First-principles data

α-aluminium oxide (R-3c), Zn_Al–Zn_Al pair, in its lowest form at each charge
functional: DD-r²SCAN
remark: the supercell may bias an open shell's anisotropy; not checked against measurements
minimum principal component of the elastic dipole tensor for q = 0 (positive = expansive): 12.5 eV
middle principal value of the elastic dipole tensor Pij at q = 0 (positive = expands the crystal): 20.9 eV
largest eigenvalue of the defect force-dipole tensor at charge 0 (positive when the defect expands the lattice): 24.2 eV

a-In–Ga–Zn–O with cation ratio In:Ga:Zn = 10:1:1, In atom (bonded to 5 O at 2.09 to 2.22 Å), defect-free, quenched sample 7
functional: HSE06 on r²SCAN geometries
remark: such values missed their lab check, which had only other elements; a learned potential made the glass
indium-115 quadrupolar coupling C_Q: -220 MHz